Calculated properties

binary-encounter-Bethe (BEB) theory on G0W0 levels//ωB97X-D3(BJ) gives gaseous NiF3 (name: nickel trifluoride) (remark: not checked against measurements) a total electron-impact ionization cross section at 15 eV of 0.0423 Å², a total electron-impact ionization cross section at 20 eV of 0.989 Å², a total electron-impact ionization cross section at 30 eV of 2.93 Å², a total electron-impact ionization cross section at 50 eV of 5.08 Å², a total electron-impact ionization cross section at 70 eV of 6.07 Å² and a total electron-impact ionization cross section at 100 eV of 6.63 Å². binary-encounter-Bethe (BEB) theory on Hartree-Fock orbitals with an ωB97M-V threshold gives gaseous TaF3Cl2 (name: dichlorotrifluorotantalum) (remark: not checked against measurements) a total electron-impact ionization cross section at 15 eV of 0.356 Å². binary-encounter-Bethe (BEB) theory on G0W0 levels//ωB97X-D3(BJ) gives gaseous GaCl2(OH) (name: dichloro(hydroxo)gallium) (remark: not checked against measurements) a total electron-impact ionization cross section at 15 eV of 1.17 Å², a total electron-impact ionization cross section at 20 eV of 3.67 Å², a total electron-impact ionization cross section at 30 eV of 7.07 Å², a total electron-impact ionization cross section at 50 eV of 10.0 Å², a total electron-impact ionization cross section at 70 eV of 10.8 Å² and a total electron-impact ionization cross section at 100 eV of 10.7 Å². binary-encounter-Bethe (BEB) theory on G0W0 levels//ωB97X-D3(BJ) gives gaseous HfF3Cl (name: chlorotrifluorohafnium) (remark: not checked against measurements) a total electron-impact ionization cross section at 15 eV of 0.451 Å², a total electron-impact ionization cross section at 20 eV of 2.40 Å², a total electron-impact ionization cross section at 30 eV of 5.60 Å², a total electron-impact ionization cross section at 50 eV of 8.66 Å², a total electron-impact ionization cross section at 70 eV of 9.78 Å² and a total electron-impact ionization cross section at 100 eV of 10.1 Å². binary-encounter-Bethe (BEB) theory on G0W0 levels//ωB97X-D3(BJ) predicts that gaseous AsOF3 (name: trifluorooxoarsenic) (remark: not checked against measurements) has a total electron-impact ionization cross section at 15 eV of 0.169 Å², a total electron-impact ionization cross section at 20 eV of 1.06 Å², a total electron-impact ionization cross section at 30 eV of 3.35 Å², a total electron-impact ionization cross section at 50 eV of 5.91 Å², a total electron-impact ionization cross section at 70 eV of 6.98 Å² and a total electron-impact ionization cross section at 100 eV of 7.45 Å².